Simulation summary

compound  space group  theory  heat of formation [eV atom⁻¹]
KAgGaAlO4  P21  r2SCAN+rVV10  -2.08